LuAuSi [P-6m2], germanium dopant on a silicon site, 1 in 8 by r2SCAN+SOC (remark: doubtful: it includes the strain energy of another functional's geometry) → substitution energy 0.1 eV
β-CuCNS [P63mc], iodine dopant on a sulfur site, 1 in 8 by r²SCAN → substitution energy 2.2 eV
CdZn7S5Se3 [P3m1], N substituting for S (site 2 of 5), 1 in 15 by GGA-PBEsol → substitution energy 3.3 eV
CdZn2Se3 [I-4m2], silver dopant on a cadmium site, 1 in 5 by GGA-PBEsol → substitution energy 1.7 eV